First-principles data

Q: What does ωB97M-V/SMD//B3LYP-D4 give for the first transition state in the aqueous cleavage of the Si-C bond of Si(OH)F2-CH2SiH3 (a cluster model of SiC or SiCO) by two HF (3 further explicit waters, etchant at 1 mol/L, its parts already together, associative path; at this point: Si-F forms and 4 H transfers)?
A: The Si–C(leaving group) Wiberg bond index is 0.79, the net atomic charge of the silicon centre from intrinsic atomic orbitals is 1.90 e, the q_IAO(leaving C) is -1.13 e and the Wiberg bond index (WBI) for the incipient Si–F bond is 0.23.

Q: What does ωB97M-V/SMD//B3LYP-D4 give for the second transition state in the aqueous cleavage of the Si-C bond of Si(OH)2-CH2 in the ring Si(OH)2CH2(SiH2CH2) (a cluster model of SiC or SiCO) by HF (3 further explicit waters, etchant at 1 mol/L, associative path; at this point: Si-C breaks and 2 H transfers)?
A: The Si–C(leaving group) Wiberg bond index is 0.25, the net atomic charge of the silicon centre from intrinsic atomic orbitals is 1.80 e and the q_IAO(leaving C) is -1.23 e.

Q: What does ωB97M-V/SMD//B3LYP-D4 give for the first intermediate in the aqueous cleavage of the Si-C bond of SiF3-C(SiH3)3 (a cluster model of SiC or SiCO) by F⁻ (3 further explicit waters, etchant at 1 mol/L, associative path; at this point: adduct)?
A: The Si–C(leaving group) Wiberg bond index is 0.72, the net atomic charge of the silicon centre from intrinsic atomic orbitals is 1.93 e and the q_IAO(leaving C) is -1.45 e.